First-principles data

formula	symmetry	theory	result
silver nickel fluoride Ag4NiF6	P4/mnc, tetragonal	r2SCAN+U	Curie–Weiss temperature -0.92 K
silver cadmium fluoride Ag2CdF4	Cmmm, orthorhombic	r2SCAN shifted to the HSE06 gap	refractive index na at 589 nm 1.66; real part of the refractive index for E ∥ b at 589 nm 1.65; c-axis refractive index at 589 nm 1.68
intermetallic Mg3NiPd2	P4/mmm, tetragonal	r2SCAN meta-GGA	ε2^inter(0.5 eV) 55; ε2^inter(0.75 eV) 24; ε2^inter(1 eV) 17; ε2^inter(1.25 eV) 15; ε2^inter(1.5 eV) 14; ε2^inter(2 eV) 9.6
barium silver cobalt fluoride BaAgCoF6	P1, triclinic	HSE06 hybrid DFT	calculated VBM–CBM gap 3.35 eV
intermetallic Na8AuHg2	C2/m, monoclinic	r2SCAN meta-GGA	nearest-neighbour Na–Au distance 2.97 angstrom; nearest-neighbour Na–Hg distance 3.11 angstrom
intermetallic Sm9Ga4	I4/m, tetragonal	r2SCAN meta-GGA	absorption cross section per particle volume (C_abs/V) for a small sphere immersed in water, 400 to 700 nm 15 μm²/μm³; absorption cross section per particle volume (C_abs/V) for a small sphere immersed in water, 700 to 1350 nm 4.7 μm²/μm³
francium magnesium fluoride Fr2MgF4	I4/mmm, tetragonal	r2SCAN + spin-orbit coupling	spin splitting ΔEVB 0.00 meV; α (VB spin splitting) 0.00 eV Å; energy separation of the spin-split conduction bands 0.00 meV; conduction band spin splitting parameter αc 0.00 eV Å
CeTl2GeS4	P2/m, monoclinic	r2SCAN+rVV10	conduction-band effective mass 16.00 m₀
BaGd2ZnO5	Pnma	r2SCAN meta-GGA	Curie–Weiss temperature -17 K
barium rhodium nitride Ba2RhN2	I4/mmm, tetragonal	r2SCAN meta-GGA	spontaneous magnetization 0.10 T; spin polarisation at the Fermi level 100 %
intermetallic Sr3Ni4In2	C2/m, monoclinic	r2SCAN meta-GGA	(ρλ)_max (worst transport axis) 41.0 ×10⁻¹⁶ Ω m²
AsSCl	P21/c	HSE06 hybrid DFT	calculated VBM–CBM gap 2.97 eV
potassium cadmium hydride K3CdH5	I4/mcm, tetragonal	r2SCAN meta-GGA	K0 17 GPa
Fe14NiIr	Cmmm	r2SCAN meta-GGA	calculated VBM–CBM gap 0.00 eV
tetragonal NaTaO3	P4/mbm	r2SCAN shifted to the HSE06 gap	absorption threshold for vertical transitions at α = 1 μm⁻¹ 4.58 eV; calculated absorption onset energy minus bandgap 0.79 eV; absorption threshold for vertical transitions at α = 10 μm⁻¹ 4.74 eV; absorption coefficient at 589 nm from direct transitions 0.00 per μm; ideal solar cell efficiency η (thickness L = 0.5 μm, direct absorption) 0.0 %
PdSrGe2Si	I4mm, tetragonal	r2SCAN meta-GGA	average Bader volume per Sr atom 18.1 Å^3; average Bader volume per Pd atom 21.8 Å^3; average Bader volume per Ge atom 19.9 Å^3; average Bader volume per Si atom 19.8 Å^3